DFT results

DFT-HSE06 predicts that ordered In1.5Ga1.5AsSe3 in No. 6 has a calculated bandgap of 1.2 eV. r²SCAN+U gives Ca2MnCr2VO8 in No. 7 an atomic volume of 10 Å³ per atom.